DFT results

* MgFe4Sn6 (I-42m), (100) surface, 9.8 Å film: BEEF-vdW WF 4.39 eV
* intermetallic LaAu, (001)-oriented slab, approximately 9 Å thick, with Cu on the outermost Au sites: GGA-PBEsol WF 2.74 eV
* intermetallic Y3Rh2Au3 (P-62m), (10-10) surface plane, 12.3 Å thin film: HISS WF 3.39 eV
* TiMn2Sb (Fm-3m), (110) surface, 4.2 Å film: GGA-PBEsol (remark: doubtful) WF 4.05 eV
* intermetallic Au5Zn2Al2 (C2/m), (010) surface plane, 4.4 Å thin film: HSE WF 4.56 eV
* hafnium bismuth telluride HfBiTe (R-3m), 2D sheet, layer count 4: r2SCAN+D3(BJ) WF 4.81 eV
* intermetallic MgCo4Ga3 (R-3m), (11-20) surface plane, 4.0 Å thin film: HISS (remark: doubtful) WF 3.84 eV
* niobium telluride NbTe3, Ta atom occupying a Nb lattice site in a sheet, 1 in every 8 substituted: r²SCAN WF 4.94 eV
* Ca2Ag (P-62m), (10-10) surface, 21.2 Å film: r²SCAN WF 2.70 eV
* MoNiCu (P-6m2), (11-20) surface, 6.1 Å film: HSE WF 4.84 eV
* lanthanum zinc aluminum silicide La3ZnAl3Si2 (P-62m), (10-10) surface plane, 18.7 Å thin film: r2SCAN+SOC WF 2.39 eV
* Ni2ScB2C, (100)-oriented slab, around 8 Å in thickness, indices relative to the ordered structure's axes, outermost Ni exchanged for Pd: WC WF 4.54 eV
* 1T-HfTe2, 2D sheet, layer number N = 1: r2SCAN+D3(BJ) WF 4.77 eV
* platinum oxide Pt3O4 (Pm-3n), (111) surface plane, 8.1 Å thin film: HSE WF 5.87 eV
* intermetallic MgLaZnIn2 (I-4m2), (100) surface plane, 9.0 Å thin film: r²SCAN WF 3.23 eV
* Sc3Sb2Te, (010)-oriented slab, thickness ≈ 12 Å, indexed as {110} in the underlying cubic cell, Nb substituted for the outermost Sb: r²SCAN WF 3.54 eV